{"compound": "β-Si3N4(0001) covered with NH2 (6.0 nm⁻²) and NH (6.0 nm⁻²)", "system": "band of the symmetric N-H stretch of weakly hydrogen-bonded NH2 bonded to Hf and Si (one mode per cell) at the reacting site before the step N-HfCl3* + N2H4 → N-HfCl2(NHNH2)* + HCl (earlier: HfCl4 binds at N-H and loses Cl as HCl), supercell cross-section 1.5 nm²", "method": "r2SCAN+rVV10", "remark": "not checked against measurements", "infrared intensity (per cell, field normal to the surface) [km/mol]": 0.0}
{"compound": "amorphous SiO2 with 4.1 OH/nm²", "system": "band of the scissor of CH2 bonded to C and N (mixed with the antisymmetric deformation of CH3 bonded to C; antisymmetric deformation of CH3 bonded to N; the lower in wavenumber of 2 such; one mode per cell) at the reacting site before the step O-H* + (O)2Hf(NEtMe)2* → (O)3Hf(NEtMe)* + HNEtMe (earlier: Hf(NEtMe)4 binds at O-H and loses NEtMe as HNEtMe, then the grafted group loses NEtMe as HNEtMe to another O-H), supercell cross-section 1.5 nm²", "method": "r2SCAN+rVV10", "remark": "not checked against measurements; one small patch, and a learned potential made the glass", "infrared intensity (per cell, field normal to the surface) [km/mol]": 0.2}
{"compound": "NH2/H-terminated Si(100)-(2×1) (one of each per dimer, all NH2 on the same side of the dimer row)", "system": "band of the symmetric N-H stretch of NH2 bonded to Si (the lower in wavenumber of 2 such; one mode per cell) at the reacting site after the step N-H* + MoO2Cl2 → N-MoO2Cl* + HCl, supercell cross-section 1.2 nm²", "method": "rev-vdW-DF2", "remark": "not checked against measurements; the product may have lower forms", "infrared intensity (per cell, field normal to the surface) [km/mol]": 2.0}
{"compound": "clean Ru(0001) surface", "system": "band of the Al-C stretch of CH3 bonded to Al (one mode per cell) at the reacting site after the step AlMe2(OiPr) → AlMe(OiPr)* + Me*, supercell cross-section 1.0 nm²", "method": "DFT-PBEsol", "remark": "not checked against measurements; the product may have lower forms", "infrared intensity (per cell, field normal to the surface) [km/mol]": 4.7}
{"compound": "amorphous InGaZnO4 with 6.9 OH/nm²", "system": "band of the antisymmetric deformation of CH3 bonded to Sn (6 modes per cell) at the reacting site before the step O-SnMe3* + H2O → O-SnMe2(OH)* + CH4 (earlier: SnMe4 binds at O-H and loses Me as CH4), supercell cross-section 1.2 nm²", "method": "r2SCAN+rVV10", "remark": "not checked against measurements; one small patch, and a learned potential made the glass", "infrared intensity (per cell, field normal to the surface) [km/mol]": 5.7}
{"compound": "hydroxyl-terminated hexagonal La2O3(0001) with a surface OH density of 10.0 nm⁻²", "system": "band of the bend of OH bonded to three La (the lower in wavenumber of 2 such; 5 modes per cell) at the reacting site after the step O-H* + MoO2Cl2 → O-MoO2Cl* + HCl, supercell cross-section 1.2 nm²", "method": "rev-vdW-DF2", "remark": "not checked against measurements; one of several forms of this termination; the product may have lower forms", "infrared intensity (per cell, field normal to the surface) [km/mol]": 8.4}
{"compound": "hydroxylated (0001) surface of α-Al2O3 at a bridging OH coverage of 15.3 nm⁻²", "system": "band of the antisymmetric C-H stretch of CH3 bonded to O (4 modes per cell) at the reacting site after the step O-H* + SiPh(OMe)3 → O-SiPh(OMe)2* + MeOH, supercell cross-section 1.4 nm²", "method": "DFT-PBEsol", "remark": "not checked against measurements; the product may have lower forms; rough, from few k-points", "infrared intensity (per cell, summed over both in-plane directions) [km/mol]": 79}
{"compound": "hydroxylated (-111) surface of monoclinic HfO2 with 2.3 terminal OH/nm² and 2.3 bridging OH/nm²", "system": "band of the rock of CH3 bonded to Si (mixed with the antisymmetric Si-C stretch of CH3 bonded to Si; the lower in wavenumber of 2 such; 2 modes per cell) at the reacting site after the step O-H* + SiMe3(NMe2) → O-SiMe3* + HNMe2, supercell cross-section 1.3 nm²", "method": "DFT-PBEsol", "remark": "not checked against measurements; the product may have lower forms", "infrared intensity (per cell, field normal to the surface) [km/mol]": 2.1}
{"compound": "clean Mo(110) surface", "system": "band of the skeletal bend at C bonded to three C and Ru (the 2nd highest in wavenumber of 3 such; 2 modes per cell) at the reacting site after the step Ru(dmbd)(CO)3 → Ru(dmbd)(CO)2* + CO* (dmbd = 2,3-dimethylbutadiene), supercell cross-section 1.1 nm²", "method": "DFT-PBEsol", "remark": "not checked against measurements; the product may have lower forms", "infrared intensity (per cell, field normal to the surface) [km/mol]": 1.1}
{"compound": "SH/H-terminated Ge(100)-(2×1) (one of each per dimer, all SH on the same side of the dimer row)", "system": "band of the antisymmetric C-H stretch of CH3 bonded to N (the lower in wavenumber of 2 such; 9 modes per cell) at the reacting site after the step S-H* + Hf(NMe2)4 → S-Hf(NMe2)3* + HNMe2, supercell cross-section 1.3 nm²", "method": "r2SCAN+rVV10", "remark": "not checked against measurements; the product may have lower forms", "infrared intensity (per cell, field normal to the surface) [km/mol]": 130}
{"compound": "clean Rh(111) surface", "system": "band of the umbrella of CH3 bonded to O (one mode per cell) at the reacting site before the step OMe* → O* + CH3* (earlier: OMe is adsorbed alone), supercell cross-section 1.0 nm²", "method": "DFT-PBEsol", "remark": "not checked against measurements", "infrared intensity (per cell, field normal to the surface) [km/mol]": 0.9}
{"compound": "OH-terminated monoclinic ZrO2(-111) (4.5 bridging OH nm⁻²)", "system": "band of the Hf-Cl stretch of Cl bonded to Hf (one mode per cell) at the reacting site after the step O-HfCl3* + H2O → O-HfCl2(OH)* + HCl (earlier: HfCl4 binds at O-H and loses Cl as HCl), supercell cross-section 1.3 nm²", "method": "DFT-PBEsol", "remark": "not checked against measurements; the product may have lower forms; less sure, as it couples to atoms that were held", "infrared intensity (per cell, field normal to the surface) [km/mol]": 8.0}